Calculated properties

We ran r2SCAN on Au on the Dy site in cubic dysprosium oxide (Wyckoff position 24d, coordinated by 6 O at an average distance of 2.28 Å) and found that its net atomic charge of Au from Bader analysis, defect charge state +2 is 1.58 e, its net atomic charge of Au from Bader analysis, defect charge state 0 is 1.12 e, its net atomic charge of Au from Bader analysis, defect charge state -2 is 0.31 e and its net atomic charge of Au from Bader analysis, defect charge state -4 is -0.67 e.